We ran DFT (r2SCAN) on the CsCl-type IrAl(110) / 15.8 O atoms per nm² / CsCl-type IrAl(110) junction (listed from the bottom up, close-packed rows parallel) (remark: an idealized interface; a lower structure may exist) and found that its mean Bader partial charge of O in the interlayer is -1.76 e, its closest O-Al approach is 1.72 Å and its closest O-Ir approach is 3.14 Å.